First-principles data

r²SCAN+rVV10 gives the reaction C5H9O2* + H2O → tBuCOOH + OH* at a full inhibitor layer of pivalic acid (bound by tBuCOOH + OH* → C5H9O2* + H2O; 3.3 per nm²) on amorphous HfO2 surface bearing 6.7 OH groups per nm² (A = 1.19 nm² per cell) (remark: this method missed its lab check on layers' densities and losses; one patch of a glass that a learned potential made) an energy of the adsorbed products relative to the separated reactants of -0.20 eV, a net reaction energy with reactants and products at infinite separation of 0.86 eV and an E_des of the gaseous product of 1.05 eV.